β-Si3N4(0001) (OH: 6.0 nm⁻², NH: 6.0 nm⁻²), etch step (*N)Si(OH)3 + H2O(g) → *NH + Si(OH)4(g) (H2O breaking the last Si-N back bond, with a neighbouring group of the surface as the proton's relay; once the site has reacted with 2 H2O), supercell cross-section 1.50 nm² by HSE06-D3(BJ)//r²SCAN+rVV10 (remark: not checked against measurements; a better way to the gas may need less; the reference surface relaxed to a lower form; the surface is metastable, as it has a lower form) -> desorption energy of the gas-phase product 1.05 eV
α-quartz SiO2(10-10) with 7.6 vicinal silanols per nm², etch step (*O)2SiF2 + HF(g) + NH3(g) → (*O)SiF3 + *OH + NH3(g) (HF breaking the Si-O back bond, with NH3 as the proton's relay; once the site has reacted with 1 HF), 1.31 nm² cell by HSE06-D3(BJ)//r²SCAN+rVV10 (remark: not checked against measurements; a better way to the gas may need less) -> desorption energy of the gas-phase product 0.56 eV